Simulation summary

At the r²SCAN level, La2HfN2Te2 [I4/mmm] shows a Vzz at the La nucleus of 8.06 ×10²¹ V/m², a lanthanum electric field gradient (EFG) asymmetry parameter of 0.00, a La quadrupolar coupling magnitude of 40.1 MHz, a highest NQR transition frequency for La of 8.60 MHz, a Vzz at the Hf nucleus of 64.9 ×10²¹ V/m² and a hafnium electric field gradient (EFG) asymmetry parameter of 0.00.

According to r²SCAN, Zr2Sb [I4/mmm] has a Vzz at the Sb nucleus of -1.86 ×10²¹ V/m², an antimony electric field gradient (EFG) asymmetry parameter of 0.00, a Sb quadrupolar coupling magnitude of 24.4 MHz and a highest NQR transition frequency for Sb of 7.33 MHz.

According to r²SCAN, CaPd4AuSn2 [R-3m] has a Vzz at the Ca nucleus of -0.64 ×10²¹ V/m², a calcium electric field gradient (EFG) asymmetry parameter of 0.00, a Ca quadrupolar coupling magnitude of 0.627 MHz, a highest NQR transition frequency for Ca of 0.134 MHz, a Vzz at the Sn nucleus of 6.59 ×10²¹ V/m² and a tin electric field gradient (EFG) asymmetry parameter of 0.00.

According to r²SCAN+U+rVV10, K2TlVCl6 [P-1] has a Vzz at the V nucleus of 7.33 ×10²¹ V/m², a vanadium electric field gradient (EFG) asymmetry parameter of 0.38, a V quadrupolar coupling magnitude of 9.21 MHz and a highest NQR transition frequency for V of 1.95 MHz.

At the r²SCAN level, MgTi2Pd3 [P4/mmm] shows a Vzz at the Mg nucleus of -0.19 ×10²¹ V/m², a magnesium electric field gradient (EFG) asymmetry parameter of 0.00, a Mg quadrupolar coupling magnitude of 0.909 MHz, a highest NQR transition frequency for Mg of 0.273 MHz, a Vzz at the Ti nucleus of 0.47 ×10²¹ V/m² and a titanium electric field gradient (EFG) asymmetry parameter of 0.00.

At the r²SCAN level, CsEuCr2O8 [P-3m1] shows a Vzz at the Cs nucleus of -3.17 ×10²¹ V/m², a cesium electric field gradient (EFG) asymmetry parameter of 0.00, a Cs quadrupolar coupling magnitude of 0.263 MHz, a highest NQR transition frequency for Cs of 0.056 MHz, a Vzz at the Cr nucleus of -0.30 ×10²¹ V/m² and a chromium electric field gradient (EFG) asymmetry parameter of 0.00.

At the r²SCAN level, Na2HfSeS2 [C2/m] shows a Vzz at the S nucleus of -1.45 ×10²¹ V/m², a sulfur electric field gradient (EFG) asymmetry parameter of 0.50, a S quadrupolar coupling magnitude of 2.43 MHz and a highest NQR transition frequency for S of 1.26 MHz.

According to r²SCAN+rVV10, C8H16CuN8Ni [P-1] has a Vzz at the Cu nucleus of -8.47 ×10²¹ V/m², a copper electric field gradient (EFG) asymmetry parameter of 0.13, a Cu quadrupolar coupling magnitude of 45.0 MHz, a highest NQR transition frequency for Cu of 22.6 MHz, a Vzz at the Ni nucleus of -4.41 ×10²¹ V/m² and a nickel electric field gradient (EFG) asymmetry parameter of 0.12.

According to r²SCAN+U, Fe2P2O7 [C2/m] has a Vzz at the Fe nucleus of 14.6 ×10²¹ V/m², an iron electric field gradient (EFG) asymmetry parameter of 0.15, a Vzz at the P nucleus of 5.35 ×10²¹ V/m² and a phosphorus electric field gradient (EFG) asymmetry parameter of 0.16.

At the r²SCAN level, ScCo2RuB [P4/mmm] shows a Vzz at the B nucleus of -0.10 ×10²¹ V/m², a boron electric field gradient (EFG) asymmetry parameter of 0.00, a B quadrupolar coupling magnitude of 0.098 MHz and a highest NQR transition frequency for B of 0.049 MHz.

According to r²SCAN, Sc3NTe3 [P21/c] has a Vzz at the N nucleus of 0.51 ×10²¹ V/m², a nitrogen electric field gradient (EFG) asymmetry parameter of 0.50, a N quadrupolar coupling magnitude of 0.253 MHz and a highest NQR transition frequency for N of 0.221 MHz.

According to r²SCAN+rVV10, SnP2Se6 [R3] has a Vzz at the Sn nucleus of -1.02 ×10²¹ V/m² and a tin electric field gradient (EFG) asymmetry parameter of 0.00.